Simulation summary

monoclinic Rh2WO7 (Pc); r2SCAN+rVV10; atomic volume: 10.9 Å^3/atom
monoclinic ordered Sn0.125Ge0.875P2 (Pm); r²SCAN; B0: 22 GPa
monoclinic Rb2SrBeH6 (P21/m); r²SCAN; heat of formation: -0.38 eV per atom
trigonal NaCoTaO4 (P3); r2SCAN+U; largest atom-resolved magnetic moment: 2.43 μB; μ_0M_s: 0.00 T; energetic preference for ferromagnetism over the lowest-lying alternative ordering: -63 meV per magnetic atom